Task: estimate the GFN1-xTB (tight binding) result for 21R-carborundum (#160) (-0.8% biaxial strain in the (0001) plane).
Answer: directionally averaged hole effective mass (harmonic mean) 1.071 m₀
Experiment gives unstrained SiC (6H, P63mc) a hole mass of 1 m_e (single overall value).

Q: What does PET-MAD-S 1.6 (machine-learned potential) give for ordered PbTe0.25Se0.75 (#221) (-3.6% uniaxial strain along [111])?
A: The E_strain is 3.944 meV/atom and the uniaxial stress (tension positive) is -1.096 GPa.